Calculated properties

VPd2 (Immm) by PBEsol -> density of states within about 0.2 eV of the Fermi energy 0.822 states/eV per atom, average v<sub>F</sub> 4.033 10⁵ m/s
orthorhombic V<sub>5</sub>Ag (Cmmm, orthorhombic) by SOGGA11 -> density of states within about 0.2 eV of the Fermi energy 1.141 states/eV per atom
HfNbCN (R3m) by r2SCAN -> density of states within about 0.2 eV of the Fermi energy 0.327 states/eV per atom, average v<sub>F</sub> 6.764 10⁵ m/s, direction-averaged ω<sub>p</sub> 6.439 eV, free-carrier plasma energy in the ab plane 7.105 eV, ω<sub>p</sub> ∥ c 4.842 eV, ⟨ρλ⟩ (orientational average) 9.163 10⁻¹⁶ Ω m²
cubic MnSi<sub>4</sub> (Im-3m, cubic), lattice parameters set to MnGe<sub>4</sub> values by HSE06 -> density of states within about 0.2 eV of the Fermi energy 0.361 states/eV per atom, spin polarization P close to the Fermi level 21.11 %, largest single-site spin moment (m<sub>max</sub>) 3.607 μB
hexagonal PtNi<sub>5</sub> (P-6m2, hexagonal), lattice parameters set to CoNi<sub>5</sub> values by PBEsol -> density of states within about 0.2 eV of the Fermi energy 1.807 states/eV per atom, spin polarization P close to the Fermi level -80.17 %, largest single-site spin moment (m<sub>max</sub>) 0.683 μB
tetragonal ZrTiNi (P4/nmm, tetragonal), lattice parameters set to ZrTiPd values by r2SCAN-L -> density of states within about 0.2 eV of the Fermi energy 1.189 states/eV per atom
tetragonal Y<sub>4</sub>ZnGe<sub>3</sub> (P4/mmm, tetragonal) by PBEsol -> density of states within about 0.2 eV of the Fermi energy 0.750 states/eV per atom, Hill-averaged shear modulus G<sub>H</sub> 26.64 GPa, Young's modulus (Voigt–Reuss–Hill average) 71.31 GPa, elastic modulus C<sub>11</sub> 106.6 GPa, elastic modulus C<sub>12</sub> 42.94 GPa, elastic modulus C<sub>13</sub> 64.19 GPa
2H-Ag, shear strain of +2.25% between the [11-20] and [0001] directions by PBEsol -> density of states within about 0.2 eV of the Fermi energy 0.281 states/eV per atom, average v<sub>F</sub> 13.24 10⁵ m/s, strain-induced change in total energy 0.413 meV/atom, shear stress 0.563 GPa
rhombohedral Ba<sub>2</sub>Mg<sub>3</sub>Zn (R-3m, rhombohedral) by HSE06 -> density of states within about 0.2 eV of the Fermi energy 0.948 states/eV per atom
orthorhombic BaSrSn<sub>2</sub>Se<sub>6</sub> (Amm2, orthorhombic) by PBEsol+D3(BJ) -> density of states within about 0.2 eV of the Fermi energy 0.223 states/eV per atom
trigonal ZrMoS<sub>3</sub>Te (P3m1, trigonal) by HSE06+D3(BJ) -> density of states within about 0.2 eV of the Fermi energy 0.205 states/eV per atom, spin polarization P close to the Fermi level 37.23 %, Hill-averaged shear modulus G<sub>H</sub> 23.24 GPa, Young's modulus (Voigt–Reuss–Hill average) 62.17 GPa, elastic modulus C<sub>11</sub> 134.9 GPa, elastic modulus C<sub>12</sub> 101.1 GPa
trigonal MoTiSi<sub>3</sub>C<sub>5</sub> (P3m1, trigonal) by OFR2 -> density of states within about 0.2 eV of the Fermi energy 0.317 states/eV per atom
tetragonal Mo<sub>4</sub>PdSi<sub>5</sub> (P4/mmm, tetragonal) by MS-B86bl -> density of states within about 0.2 eV of the Fermi energy 0.771 states/eV per atom
SrFeCoSi2 (I-4m2) by LDA -> density of states within about 0.2 eV of the Fermi energy 0.586 states/eV per atom
cubic Ni<sub>2</sub>Bi (Fd-3m, cubic) by optB88-vdW -> density of states within about 0.2 eV of the Fermi energy 0.855 states/eV per atom, spin polarization P close to the Fermi level -0.56 %, largest single-site spin moment (m<sub>max</sub>) 0.375 μB
orthorhombic NbMo<sub>4</sub>Si (Amm2, orthorhombic), +2% axial strain in the [001] direction by LDA -> density of states within about 0.2 eV of the Fermi energy 0.829 states/eV per atom
trigonal CaLa<sub>2</sub>Te<sub>3</sub> (P-3m1, trigonal), shear strain of +5.4% between the [0001] and [1-100] directions by HSE03 -> density of states within about 0.2 eV of the Fermi energy 0.343 states/eV per atom, strain-induced change in total energy 12.95 meV/atom, shear stress 2.342 GPa
monoclinic CoAgTe<sub>4</sub> (P2/m, monoclinic), P = 1 GPa by PBEsol -> density of states within about 0.2 eV of the Fermi energy 0.543 states/eV per atom
rhombohedral CSi<sub>4</sub> (R-3m, rhombohedral) by TASK -> density of states within about 0.2 eV of the Fermi energy 0.091 states/eV per atom
La2AuGe (Fm-3m), on the lattice of La2ZnGe by MS2 -> density of states within about 0.2 eV of the Fermi energy 1.127 states/eV per atom, average v<sub>F</sub> 2.551 10⁵ m/s
V4CN3 (Pmm2), on the lattice of Ta4CN3 by LAK -> density of states within about 0.2 eV of the Fermi energy 0.746 states/eV per atom
monoclinic InGa<sub>2</sub>AlSb<sub>4</sub> (C2/m, monoclinic) by vdW-DF-C09 -> density of states within about 0.2 eV of the Fermi energy 0.545 states/eV per atom
monoclinic PtAgCu<sub>2</sub> (P2/m, monoclinic) by revTPSS -> density of states within about 0.2 eV of the Fermi energy 0.346 states/eV per atom, average v<sub>F</sub> 7.224 10⁵ m/s
Ti4GaGeN2 (P-6m2) by r2SCAN -> density of states within about 0.2 eV of the Fermi energy 0.457 states/eV per atom